DFT results

Task: estimate the BEEF-vdW result for VWZn (P3m1) (+2% biaxial strain in the (11-20) plane).
Answer: density of electronic states g(E) within roughly 0.2 eV on either side of the Fermi level 0.895 states/eV per atom, ⟨v_F⟩ 2.717 10⁵ m/s, energy relative to the unstrained structure 11.81 meV atom⁻¹ and average in-plane stress (tensile positive) 6.029 GPa

Q: What does HISS give for Cu₆MnRh₂ (C2/m)?
A: The density of electronic states g(E) within roughly 0.2 eV on either side of the Fermi level is 0.245 states/eV per atom, the spin polarisation near the Fermi level is -14.83 % and the maximum spin magnetic moment on a single atom is 4.234 Bohr magnetons.